We ran DFT (PBEsol) on the band of the Si-O stretch of OH bonded to Si (mixed with the bend of OH bonded to Si; motion of the slab's own bonds; 5 modes per cell) at the reacting site before the step O-H* + Hf(OMe)4 → O-Hf(OMe)3* + MeOH on hydroxylated α-cristobalite SiO2(101) (single silanols, 4.9 OH/nm²) (1.6 nm² cell) (remark: not checked against measurements; rough, from few k-points) and found that its IR intensity per cell summed over both in-plane directions is 710 km/mol. When the band of the bend of CH bonded to two C and Ru (mixed with the C-C stretch of CH bonded to two C and Ru; the 3rd highest in wavenumber of 6 such; 2 modes per cell) at the reacting site after the step Si-H* + RuCp2 → Si-Ru(C5H5)* + CpH on dimerized Si(100) slab (2×1 reconstruction, one terminal H per dimer atom) (1.2 nm² cell) is calculated with r2SCAN+rVV10 (remark: not checked against measurements; this method's intensities are noisy on Si and Ge, and weak ones by twofold or more; the product may have lower forms), the IR intensity per cell with the field normal to the surface is 0.1 km/mol.